Compound & Symmetry & Functional & Remark & Result \\
\hline
Rh4Sb12Sr & Im-3 & DFT-r2SCAN & - & unscreened Drude plasma energy 1.99 eV; lowest plasmon energy 15.79 eV; solar absorptivity of the opaque material 49 %; luminous transmittance of a 10 nm thick film 14 %; mean interband ε″ (800–2500 nm) 13 \\
CeDy3K4S8 & R-3m & r2SCAN+rVV10 shifted to the HSE06 gap & 4f levels left out & E_onset (direct absorption, α = 1/μm) 3.15 eV; calculated absorption onset relative to the band gap 0.34 eV; E_onset (direct absorption, α = 10/μm) 5.48 eV; optical absorption coefficient for vertical transitions at a wavelength of 589 nm 0.00 per μm; limiting efficiency of a 0.5-micrometre-thick solar cell based on the direct absorption spectrum 2.9 % \\
BaO3Te & P21 & DFT-r2SCAN & - & average atomic basin volume of barium from Bader analysis 25.4 Å^3; average atomic basin volume of tellurium from Bader analysis 25.9 Å^3; average atomic basin volume of oxygen from Bader analysis 18.5 Å^3 \\
Au4CaYZn2 & P4/mmm & DFT-r2SCAN & - & Im ε_inter at ħω = 0.5 eV 101; Im ε_inter at ħω = 0.75 eV 55; Im ε_inter at ħω = 1 eV 42; Im ε_inter at ħω = 1.25 eV 27; Im ε_inter at ħω = 1.5 eV 14; Im ε_inter at ħω = 2 eV 6.5 \\